DFT results

triclinic VAlO4 (P-1, triclinic) by harmonic phonons in HSE06 (as a correction to r²SCAN's) => HSE06 rms displacement of V along one axis at 298 K 0.061 Å, average vibrational frequency of V (HSE06) 439 cm⁻¹